Simulation summary

Calculations on a nanosheet of HfPbPBr with SevenNet-l3i5 (machine-learned potential) (remark: doubtful: it relaxed to a cell whose proportions differ from the given one's by over 8%) yield a formation energy per atom of -0.7 eV per atom.

With PW91, we obtain for PtPdSi [F-43m] a formation energy per atom of -0.7 eV per atom.